According to PET-MAD-S 1.6 (machine-learned potential), P at the Ge position (site 1 of 2) in CGe₂Si₃ in P3m1 (1/8 substitution) has a ΔE_sub of -0.51 eV.